Calculations on SrHfO<sub>3</sub> perovskite (2 Sc_Hf + 1 O vacancy per 8 f.u.) (lowest arrangement found, stress-free, space group Pm, pseudocubic axes a ≤ b ≤ c) with PBEsol on r2SCAN+rVV10 geometries (remark: not checked against measurements) yield a mean Sc Born charge Z* parallel to a of 2.81 e, a mean Sc BEC along b of 4.35 e, an avg. Sc Born effective charge (BEC, cc component) of 4.39 e, a mean O Born charge Z* parallel to a of -2.61 e, a mean O BEC along b of -2.69 e and an avg. O Born effective charge (BEC, cc component) of -2.71 e.
Calculations on rutile TiO<sub>2</sub> with 2 Sc_Ti and 2 H_i per 8-f.u. cell (lowest arrangement found, stress-free, space group P1, the ideal rutile cell's axes a ≤ b) with PBEsol on r2SCAN+rVV10 geometries (remark: not checked against measurements) yield a mean Sc Born charge Z* parallel to a of 4.15 e, a mean Sc BEC along b of 4.34 e, an avg. Sc Born effective charge (BEC, cc component) of 4.90 e, a mean Ti Born charge Z* parallel to a of 5.35 e, a mean Ti BEC along b of 5.45 e and an avg. Ti Born effective charge (BEC, cc component) of 6.40 e.
Calculations on the 8-formula-unit perovskite SrTiO<sub>3</sub> cell containing 1 Sc in place of Ti and 1 H on interstitial sites (lowest arrangement found, stress-free, space group P1, pseudocubic axes a ≤ b ≤ c) with PBEsol on r2SCAN+rVV10 geometries (remark: not checked against measurements) yield a mean Sc Born charge Z* parallel to a of 4.79 e, a mean Sc BEC along b of 5.08 e, an avg. Sc Born effective charge (BEC, cc component) of 5.17 e, a mean O Born charge Z* parallel to a of -3.01 e, a mean O BEC along b of -2.95 e and an avg. O Born effective charge (BEC, cc component) of -2.95 e.
Calculations on the 8-formula-unit perovskite SrHfO<sub>3</sub> cell containing 1 Sc in place of Hf and 1 H on interstitial sites (lowest arrangement found, stress-free, space group P1, pseudocubic axes a ≤ b ≤ c) with PBEsol on r2SCAN+rVV10 geometries (remark: not checked against measurements) yield a mean Sc Born charge Z* parallel to a of 4.35 e, a mean Sc BEC along b of 4.47 e, an avg. Sc Born effective charge (BEC, cc component) of 3.80 e, a mean O Born charge Z* parallel to a of -2.71 e, a mean O BEC along b of -2.69 e and an avg. O Born effective charge (BEC, cc component) of -2.65 e.